DFT results

When NH2NH on Rh(111) with 4.0 preadsorbed NH per nm² (1.01 nm² surface supercell) is calculated with r2SCAN+rVV10//rev-vdW-DF2 (remark: the same calculation in rev-vdW-DF2 missed its lab check on clean surfaces; the slab's lower magnetic state isn't used), the ΔE_f [NH3(g)/H2(g) reference] is 0.91 eV and the change in adsorption energy relative to the clean surface (positive = weaker binding) is 0.49 eV.